1. melt-quenched amorphous InGaZnO4 (quench rate 270 K/ps), Ga atom (bonded to 5 O at 1.80 to 2.08 Å), sample 8, generated by quenching, no defect introduced: r2SCAN meta-GGA (remark: such values missed their lab check; a learned potential made the glass) C_Q(⁷¹Ga) 16.1 MHz, quadrupolar asymmetry parameter η_Q 0.76